Calculated properties

MgSnP2 (P-4m2) | at 0 K, r2SCAN | largest clamped electro-optic coefficient 1.28 pm/V | maximum n³r (clamped) 32.2 pm/V | maximum clamped electro-optic figure of merit n³r/ε (ε along the field) 3.09 pm/V